First-principles data

Task: estimate the harmonic transition-state theory on RPBE//rev-vdW-DF2 result for the reaction Mo(PhEt)2* + O* → Mo(cyclo[C(CHCH3)CHCHCHCHCH])(PhEt)* + OH* on Mo(321) (PhEt: ethylbenzene) (remark: close to its periodic image, so may depend on the cell's size; the barrier may be too low, as DFT didn't follow the whole path).
Answer: log10 of the backward rate constant in s⁻¹ (300 °C, per site at unit coverages) 3.6

Q: What does harmonic transition-state theory on RPBE//rev-vdW-DF2 give for the reaction NH3* → NH2* + H* on Ru(0001) precovered with 2.9 tmm per nm² (1.02 nm² cell, tmm: trimethylenemethane)?
A: The log10 of the backward rate constant in s⁻¹ (300 °C, per site at unit coverages) is 1.9 and the log10 of the reaction probability per collision from the gas (300 °C, if the layer doesn't block it) is -17.7.

Task: estimate the harmonic transition-state theory on RPBE//rev-vdW-DF2 result for H loss from CH2OH* to give HCHO* and H* on the Si-terminated (10-11) facet of hexagonal-phase MoSi2.
Answer: log10 of the backward rate constant in s⁻¹ (300 °C, per site at unit coverages) 0.1